tetragonal SrTiO3 in I4/mcm, Na on Sr's site next to interstitial H, charge 0, atom: Sr with 1 H at 2.54 Å and 12 O at 2.62 to 2.94 Å, 2.5 Å from the defect | PBEsol ΔSCF on r2SCAN geometries (remark: such values missed their lab check, which had only other elements) | Sr 3d core-level binding energy shift from the defect-free crystal 0.04 eV